Calculated properties

Within MACE-MPA-0 (machine-learned potential), BiIrF6 [R-3] is found to have a shear modulus (Hill average) of 15.91 GPa, a Young's modulus (Hill average) of 38.78 GPa, an elastic constant C11 of 42.10 GPa, an elastic constant C12 of 7.53 GPa, an elastic constant C13 of 17.54 GPa and an elastic constant C33 of 38.43 GPa.
YNiAl4Si2 [No. 166] was studied in PET-OMat-S (machine-learned potential), where its shear modulus (Hill average) equals 46.37 GPa, its Young's modulus (Hill average) equals 117.1 GPa, its elastic constant C11 equals 148.7 GPa, its elastic constant C12 equals 54.94 GPa, its elastic constant C13 equals 51.89 GPa and its elastic constant C33 equals 127.9 GPa.
Within PET-OMAD-S (machine-learned potential), InGa5BP7 [No. 160] is found to have a shear modulus (Hill average) of 44.04 GPa, a Young's modulus (Hill average) of 111.8 GPa, an elastic constant C11 of 139.8 GPa, an elastic constant C12 of 52.75 GPa, an elastic constant C13 of 41.91 GPa and an elastic constant C33 of 179.0 GPa.
Within EAM (force field), Fe6Pd5Ni [No. 71] is found to have a shear modulus (Hill average) of 49.52 GPa, a Young's modulus (Hill average) of 135.0 GPa, a Poisson's ratio (Hill average) of 0.363, a longitudinal speed of sound in a polycrystal of 4.853 km/s, a transverse speed of sound in a polycrystal of 2.249 km/s and an elastic Debye temperature of 320.1 K.